Calculated properties

| Formula | Space group | Case | Method | Remark | Result |
|---|---|---|---|---|---|
| BaRh2B2 | I4/mmm | neutral interstitial B (B_i), 25-atom cell | LAK | - | DOS within ~0.4 eV of EF 0.326 states/eV per atom |
| Fe3C-type Pt3Si | - | Ga on the Si site (GaSi), 1 in 8 | PBEsol | - | DOS within ~0.4 eV of EF 0.343 states/eV per atom |
| HfMoCr4 | F-43m | Na substituting for Hf, 1 in 4 | HSE06 | - | DOS within ~0.4 eV of EF 0.478 states/eV per atom |
| Ti4Pt2Si3Ge | Amm2 | - | PBEsol | - | DOS within ~0.4 eV of EF 0.622 states/eV per atom; arithmetic mean of the Voigt and Reuss shear moduli 99.42 GPa; Young's modulus (Voigt–Reuss–Hill average) 251.3 GPa; highest Γ-point phonon frequency of the simulation cell 468.9 cm^-1; energy of mixing ΔE_mix (reference states: Ti2PtSi2 and Ti2PtGe2, both in space group P4/mbm) 1.284 meV/atom; νH 0.264 |
| Si3GeSn2 | P3m1 | neutral Si-site vacancy (VSi) (site 6 of 6), 36-atom cell | LDA | doubtful: a label or description may not fit the structure that was computed | DOS within ~0.4 eV of EF 0.228 states/eV per atom |
| Nb5Si3 | Fmmm | - | MS-PBEl | - | DOS within ~0.4 eV of EF 0.400 states/eV per atom |
| Ti2TaAl9 | Fmmm | neutral H interstitial, 36-atom cell | r²SCAN | - | DOS within ~0.4 eV of EF 0.295 states/eV per atom |
| MnFeAl2 | I-4m2 | neutral Fe-on-Mn antisite (FeMn), 36-atom cell | r2SCAN+rVV10 | - | DOS within ~0.4 eV of EF 0.475 states/eV per atom; spin polarization near the Fermi level -54.92 %; net spin magnetic moment per cell 47.23 μB; largest atomic spin magnetic moment 3.206 μB |
| CaRhCu4 | F-43m | neutral Rh-site vacancy (VRh), 24-atom cell | HSE06 | - | DOS within ~0.4 eV of EF 0.304 states/eV per atom |
| ScHfPt6 | P4/mmm | - | MS0 | - | DOS within ~0.4 eV of EF 0.433 states/eV per atom |
| SrAg9Zn3 | P-1 | neutral Ag-site vacancy (VAg) (12-fold site), 26-atom cell | PBEsol | - | DOS within ~0.4 eV of EF 0.345 states/eV per atom |
| TiNb2Mo5 | I4/mmm | Cr on the Mo site (CrMo) (next to 2 Mo, 4 Nb and 2 Ti), 5% Cr | r²SCAN | doubtful: the k-mesh, or the interpolation on it, may be too coarse | DOS within ~0.4 eV of EF 0.785 states/eV per atom |
| RuPt2Ni2Al5 | P4mm | - | HISS | - | DOS within ~0.4 eV of EF 0.242 states/eV per atom |
| Ba2PdAu3Ga4 | P-4m2 | neutral Ga-site vacancy (VGa) (site 1 of 3), 30-atom cell | PBEsol | - | DOS within ~0.4 eV of EF 0.558 states/eV per atom |
| FeNiB | Pmma | neutral B-site vacancy (VB) (next to 3 Fe and 6 Ni), 36-atom cell | HSE06 | - | DOS within ~0.4 eV of EF 0.282 states/eV per atom; spin polarization near the Fermi level -42.67 %; net spin magnetic moment per cell 39.86 μB; largest atomic spin magnetic moment 3.139 μB |
| Zr6N5 | C2/m | O on the N site (ON) (site 1 of 3), 1 in 15 | r²SCAN | - | DOS within ~0.4 eV of EF 0.370 states/eV per atom |
| YPt3Ni2 | P6/mmm | neutral interstitial H (H_i), 36-atom cell | AM05 | - | DOS within ~0.4 eV of EF 0.871 states/eV per atom |
| SrPtAuIn | R3m | Sn substituting for In, 1 in 8 | r²SCAN | doubtful: the average over energy may be far from the value at the Fermi level itself, and can even change the other way | DOS within ~0.4 eV of EF 0.390 states/eV per atom |
| LaYPd4Al2 | P-6m2 | Ga substituting for Al, 1 in 8 | r²SCAN | - | DOS within ~0.4 eV of EF 0.521 states/eV per atom |
| Ca3Ag2Al7 | R-3m | Cd on the Ag site (CdAg), 1 in 8 | HISS | - | DOS within ~0.4 eV of EF 0.303 states/eV per atom |
| CoNi2Cu3Al6 | Cmmm | neutral Ni-on-Cu antisite (NiCu) (next to 8 Al, 3 Cu and 3 Ni), 24-atom cell | MS-PBEl | - | DOS within ~0.4 eV of EF 0.306 states/eV per atom; spin polarization near the Fermi level -8.38 %; net spin magnetic moment per cell 1.846 μB; largest atomic spin magnetic moment 0.963 μB |
| Y6VO12 | R-3 | - | PBEsol | doubtful | DOS within ~0.4 eV of EF 0.466 states/eV per atom |
| CrMn2Si | P4/mmm | neutral Cr-site vacancy (VCr), 32-atom cell | r²SCAN | doubtful: the cells may be in different spin or electronic states, so their differences needn't come from the stated change | DOS within ~0.4 eV of EF 0.618 states/eV per atom; net spin magnetic moment per cell 5.065 μB |
| Ba2CoZnN | P4/mmm | - | optB88-vdW | - | DOS within ~0.4 eV of EF 0.651 states/eV per atom |